Calculated properties

| Formula | Symmetry | Case | Theory | Remark | Result |
|---|---|---|---|---|---|
| baddeleyite-type HfO2 | - | Mn(Hf) defect, charge -1, spin 2, about C1 symmetry, nucleus: O with 1 Mn at 1.93 Å and 2 Hf at 2.04 to 2.05 Å, 1.93 Å from the atom with the most spin | HSE06 | - | isotropic ¹⁷O hyperfine coupling a -0.30 MHz; axial ¹⁷O hyperfine coupling b (A∥ = a + 2b) 2.12 MHz; quadrupole coupling eQVzz/h of ¹⁷O -2.93 MHz; field-gradient asymmetry η 0.54; net spin on the atom (in its Voronoi cell) -0.017 electrons; net s spin on the atom (in its PAW sphere) -0.001 electrons |
| baddeleyite (ZrO2) | - | Zr(i) defect, charge +1, spin 1/2, about C1 symmetry, nucleus: O with 5 Zr at 2.16 to 2.44 Å and 1 O at 2.45 Å, 2.44 Å from the atom with the most spin | HSE06 | - | isotropic ¹⁷O hyperfine coupling a -9.87 MHz; axial ¹⁷O hyperfine coupling b (A∥ = a + 2b) -0.84 MHz; quadrupole coupling eQVzz/h of ¹⁷O -2.26 MHz; field-gradient asymmetry η 0.40; net spin on the atom (in its Voronoi cell) 0.009 electrons; net s spin on the atom (in its PAW sphere) 0.001 electrons |
| InGaZnO4 | #10 | (Mg(Zn)–O(i)) defect complex, Ga and Zn ordered in rows, charge +1, spin 1/2, about Cs symmetry, nucleus: O with 2 Ga at 1.86 to 2.14 Å, 1 Mg at 1.97 Å and 1 Zn at 1.98 Å, 2.58 Å from the atom with the most spin, mean of 2 alike | DD-PBE0 on HSE06 geometries | - | isotropic ¹⁷O hyperfine coupling a -5.55 MHz; axial ¹⁷O hyperfine coupling b (A∥ = a + 2b) -5.10 MHz; quadrupole coupling eQVzz/h of ¹⁷O -3.00 MHz; net spin on the atom (in its Voronoi cell) 0.027 electrons |
| 4H-SiC | - | (N(C)–O(i)) defect complex, 4H polytype, charge 0, spin 1/2, on the quasi-cubic site of C, about Cs symmetry, nucleus: O with 1 C at 1.41 Å and 2 Si at 1.62 to 2.07 Å, part of the defect, 1.62 Å from the atom with the most spin | PBEsol on HSE06 geometries | this charge is never the stable one | isotropic ¹⁷O hyperfine coupling a -16.4 MHz; axial ¹⁷O hyperfine coupling b (A∥ = a + 2b) -0.15 MHz; quadrupole coupling eQVzz/h of ¹⁷O -8.34 MHz; net spin on the atom (in its Voronoi cell) 0.006 electrons |
| β-Ga2O3 | #12 | (Fe(Ga)–H(i)) defect complex, charge +1, spin 5/2, on the Ga site with 6 O at a mean 2.00 Å, about Cs symmetry, nucleus: O with 3 Ga at 1.87 to 2.10 Å and 1 Fe at 1.97 Å, 1.97 Å from the atom with the most spin | r2SCAN on HSE06 geometries | in a test radical the isotropic part was over 25% off the all-electron value | isotropic ¹⁷O hyperfine coupling a -13.5 MHz; axial ¹⁷O hyperfine coupling b (A∥ = a + 2b) -3.70 MHz |
| B4 ZnO | - | (Mg(Zn)–V(Zn)) defect complex, charge -1, spin 1/2, about Cs symmetry, nucleus: O with 3 Zn at 2.00 to 2.01 Å, with the most spin | r2SCAN on HSE06 geometries | in a test radical the isotropic part was over 25% off the all-electron value | isotropic ¹⁷O hyperfine coupling a -64.8 MHz; axial ¹⁷O hyperfine coupling b (A∥ = a + 2b) -77.6 MHz |
| α-Al2O3 | #167 | Fe(Al) defect, charge -1, spin 2, about C1 symmetry, nucleus: O with 3 Al at 1.80 to 1.92 Å and 1 Fe at 2.00 Å, 2.0 Å from the atom with the most spin | r2SCAN on HSE06 geometries | in a test radical the isotropic part was over 25% off the all-electron value | isotropic ¹⁷O hyperfine coupling a -10.4 MHz; axial ¹⁷O hyperfine coupling b (A∥ = a + 2b) -2.16 MHz |
| cubic In2O3 | - | O(i) defect, charge -1, spin 1/2, about C1 symmetry, nucleus: O with 4 In at 2.15 to 2.43 Å and 1 O at 2.23 Å, part of the defect and with the most spin | PBEsol on HSE06 geometries | this charge is never the stable one | isotropic ¹⁷O hyperfine coupling a -26.9 MHz; axial ¹⁷O hyperfine coupling b (A∥ = a + 2b) -83.7 MHz; quadrupole coupling eQVzz/h of ¹⁷O -9.59 MHz; net spin on the atom (in its Voronoi cell) 0.543 electrons |
| quartz (SiO2) | #154 | (As(Si)–N(O)) defect complex, charge +1, spin 1/2, about C1 symmetry, nucleus: O with 1 Si at 1.67 Å and 1 As at 1.68 Å, 2.78 Å from the atom with the most spin | DD-PBE0 on HSE06 geometries | - | isotropic ¹⁷O hyperfine coupling a -1.91 MHz; axial ¹⁷O hyperfine coupling b (A∥ = a + 2b) -3.35 MHz; quadrupole coupling eQVzz/h of ¹⁷O -9.05 MHz; net spin on the atom (in its Voronoi cell) 0.014 electrons |
| ordered Hf0.5Zr0.5O2 | #7 | Cu(Hf) defect, polar orthorhombic phase, Hf and Zr in alternate (001) planes, charge -1, spin 1, about C1 symmetry, nucleus: O with 1 Cu at 2.09 Å, 1 Hf at 2.13 Å and 2 Zr at 2.13 to 2.25 Å, 2.09 Å from the atom with the most spin | PBEsol on HSE06 geometries | - | isotropic ¹⁷O hyperfine coupling a -20.3 MHz; axial ¹⁷O hyperfine coupling b (A∥ = a + 2b) -12.1 MHz; quadrupole coupling eQVzz/h of ¹⁷O -2.36 MHz; net spin on the atom (in its Voronoi cell) 0.150 electrons |
| beta-Si3N4 | - | O(i) defect, charge -1, spin 1/2, about Cs symmetry, nucleus: O with 1 Si at 1.76 Å, part of the defect and with the most spin | PBEsol on HSE06 geometries | this charge is never the stable one | isotropic ¹⁷O hyperfine coupling a -27.7 MHz; axial ¹⁷O hyperfine coupling b (A∥ = a + 2b) -105 MHz; quadrupole coupling eQVzz/h of ¹⁷O -10.0 MHz; net spin on the atom (in its Voronoi cell) 0.668 electrons |
| A-type La2O3 | - | V(O) defect, charge +1, spin 1/2, on the O site with 6 La at a mean 2.73 Å, about D3d symmetry, nucleus: O with 4 La at 2.37 to 2.40 Å, 2.4 Å from the atom with the most spin, mean of 6 alike | PBEsol on HSE06 geometries | - | isotropic ¹⁷O hyperfine coupling a -1.38 MHz; axial ¹⁷O hyperfine coupling b (A∥ = a + 2b) -0.26 MHz; quadrupole coupling eQVzz/h of ¹⁷O -0.46 MHz; net spin on the atom (in its Voronoi cell) 0.002 electrons |